DFT results

With WC, we obtain for Nb2O3 (#15) a density of states within about 0.2 eV of the Fermi level of 0.284 states/eV per atom.